1. YPd (space group Cmcm): PBEsol density of states within about 0.2 eV of the Fermi level 0.681 states/eV per atom, mean Fermi velocity 4.859 10⁵ m/s
2. ScTiSnN (space group P-3m1): PBEsol density of states within about 0.2 eV of the Fermi level 0.474 states/eV per atom, shear modulus (Hill average) 86.45 GPa, Young's modulus (Hill average) 213.1 GPa, elastic constant C11 249.2 GPa, elastic constant C12 81.89 GPa, elastic constant C13 69.21 GPa
3. Hf2SiO (space group P63/mmc), +0.5% equibiaxial strain in (0001): r2SCAN+SOC density of states within about 0.2 eV of the Fermi level 0.272 states/eV per atom, energy relative to the unstrained cell 0.550 meV/atom, mean in-plane stress, positive in tension 1.215 GPa
4. TiAl3-type Pd3In (space group I4/mmm): r2SCAN+SOC density of states within about 0.2 eV of the Fermi level 0.378 states/eV per atom, mean Fermi velocity 6.956 10⁵ m/s